Compound  Symmetry  Case  Functional  Remark  ¹³⁹La isotropic hyperfine coupling constant [MHz]  Anisotropic HF constant b of ¹³⁹La (defined by A∥ = a + 2b) [MHz]
hexagonal La2O3  P-3m1  Ge on La's site, charge -2, spin 1/2, about C1 symmetry, nucleus: La with 7 O at 2.34 to 2.88 Å and 1 Ge at 3.25 Å, 3.25 Å from the atom with the most spin  DFT-HSE06  this charge is never the stable one; the isotropic part lacks core polarization  -9.04  0.81
hafnon (HfSiO₄)  -  nearest-neighbor La_Hf–Hᵢ pair, charge +2, spin 1, about C1 symmetry, nucleus: La with 8 O at 2.33 to 2.47 Å and 1 H at 2.65 Å, part of the defect, 4.78 Å from the atom with the most spin  DD-PBE0 on HSE06 geometries  the defect's images may have set the spin's place; the isotropic part lacks core polarization  17.4  -3.07
HfO₂  Pca2₁  nearest-neighbor La_Hf–Ta_Hf pair, charge -3, spin 1/2, about C1 symmetry, nucleus: La with 8 O at 2.23 to 2.57 Å, part of the defect, 3.59 Å from the atom with the most spin  DFT-HSE06  hardly checked against measurements for such a metal; the electron may be partly the host's own; the isotropic part lacks core polarization  0.67  0.56
monoclinic ZrO₂  P2₁/c  nearest-neighbor La_Zr–Hᵢ pair, charge +1, spin 1/2, about C1 symmetry, nucleus: La with 7 O at 2.29 to 2.45 Å and 1 H at 2.86 Å, part of the defect, 2.35 Å from the atom with the most spin  r2SCAN on HSE06 geometries  a lower, rearranged state exists; the isotropic part lacks core polarization  133  43.6
corundum (Al₂O₃)  -  nearest-neighbor La_Al–Zr_Al pair, charge 0, spin 1/2, about C3 symmetry, nucleus: La with 9 O at 2.15 to 2.95 Å, part of the defect, 3.04 Å from the atom with the most spin  PBEsol on HSE06 geometries  hardly checked against measurements for such a metal; the isotropic part lacks core polarization  7.59  6.47
HfZrO₄  Pc  nearest-neighbor La_Zr–Si_Hf pair, polar orthorhombic phase, Hf and Zr in alternate (001) planes, charge 0, spin 1/2, about C1 symmetry, nucleus: La with 8 O at 2.31 to 2.72 Å, part of the defect, 4.41 Å from the atom with the most spin  DD-PBE0 on HSE06 geometries  a lower, rearranged state exists; the isotropic part lacks core polarization  -0.52  0.26